First-principles data

AuBaLaS2Se (space group Cmcm, orthorhombic) by r²SCAN+rVV10 shifted to the HSE06 gap -> theoretical offset of the absorption onset above the band gap 0.17 eV, absorption threshold for vertical transitions at α = 10 μm⁻¹ 3.19 eV, absorption coefficient at 589 nm from direct transitions 0.00 per μm, ideal solar cell efficiency η (thickness L = 0.5 μm, direct absorption) 9.8 %
HfSbTe (space group Immm, orthorhombic) by r²SCAN+rVV10 -> real part of the dielectric function at 633 nm 8.9, imaginary relative permittivity (2nk) at 633 nm 17
FeGe2MgO6 (space group C2/c, monoclinic) by DFT-HSE06 -> magnitude of the largest Fe magnetic moment within atomic spheres 3.47 μ_B
MgO4V2 (space group P1, triclinic) by r²SCAN+U -> density of states effective mass for electrons 3.0 m_0, effective density of states at the conduction band edge at room temperature 1.3e+20 cm^-3, separation between the lowest conduction band and the next one of the same spin 0.16 eV, energy offset to the CBM of the other spin channel 0.08 eV, m_h* 12 m_0, valence-band density-of-states effective mass 6.4 m_0
AgBr6KMn (space group P312, trigonal) by r²SCAN+U+rVV10 -> density of states effective mass for electrons 5.6 m_0, effective density of states at the conduction band edge at room temperature 3.4e+20 cm^-3, separation between the lowest conduction band and the next one of the same spin 0.15 eV, m_h* 7.8 m_0, valence-band density-of-states effective mass 7.7 m_0, effective DOS N_v (T = 300 K) 5.4e+20 cm^-3
AgBr5K2Pb (space group Cmc2_1, orthorhombic) by r²SCAN+rVV10 -> mean Bader effective charge Q_B of K 0.85 e, mean Bader effective charge Q_B of Ag 0.45 e, mean Bader effective charge Q_B of Pb 1.19 e, mean Bader effective charge Q_B of Br -0.67 e
alpha-gold monoselenide by r²SCAN+rVV10 -> average Bader volume of Au 23.5 Å^3, average Bader volume of Se 23.5 Å^3
La2Pd2RhSn3Y (space group Amm2, orthorhombic) by DFT-r2SCAN -> elastic stiffness constant C44 44.3 GPa, elastic stiffness constant C55 38.1 GPa, elastic stiffness constant C66 55.2 GPa
cesium trichlorochromate(II) (CsCrCl3) (space group C2/c, monoclinic) by r²SCAN+U+rVV10 -> maximum spin moment within an atomic sphere 3.42 μ_B, E(best non-AM order) − E(best AM order) -0.2 meV per magnetic atom; vs experimental value: CsCrCl3 (phase not stated): ordered moment = 3.2 μB (for Cr, neutron diffraction)
Ca2O6TaW (space group P2_1/c, monoclinic) by r²SCAN+U -> VB1–VB2 splitting in the spin channel of the VBM 0.00 eV
K2Te3Zr (space group P2_1/c, monoclinic) by r²SCAN+rVV10 shifted to the HSE06 gap -> RI (long-wavelength limit) 3.22, high-frequency dielectric constant 10.4, n(589 nm) 3.34, static electronic birefringence 1.432, Δn(589 nm) 0.186, absorption threshold for vertical transitions at α = 1 μm⁻¹ 0.73 eV
BaS4Sn2 (space group Pnma, orthorhombic) by r²SCAN+rVV10 -> modulus of rigidity (G) 7.5 GPa, Young's modulus 20.9 GPa, Poisson coefficient 0.39, mass density 3.80 g/cm^3, bulk modulus (K) 29.0 GPa, elastic anisotropy (universal index) 2.8